At the PBEsol (partly with r2SCAN force constants) + T-matrix and Boltzmann transport level, the silicon monovacancy (V_Si) in 3C-silicon carbide in F-43m, No. 216 (q = +2, defect density 1×10²⁰ cm⁻³, without phonon-carrier scattering) (remark: the same calculation in r2SCAN missed its lab check on dopants that give free carriers; the defect's scattering is probably a little low; may not be converged in the phonon mesh; the change in the bonds probably reaches beyond the atoms calculated; rough, as its electronic state depends on the k-points; a lower structure may have been missed; this charge state may not be the stable one; sensitive to a small gap between the defect's levels) shows a lattice thermal conductivity at 200 K of 228 W/(m K), a lattice thermal conductivity at 400 K of 136 W/(m K) and a lattice thermal conductivity at 600 K of 101 W/(m K).